DFT results

When PtNiTiMg in F-43m, cubic is calculated with r²SCAN, the calculated band gap including spin-orbit coupling is 0.00 eV.
We ran r²SCAN on Mn2AuSe4 in Fd-3m and found that its calculated band gap including spin-orbit coupling is 0.00 eV.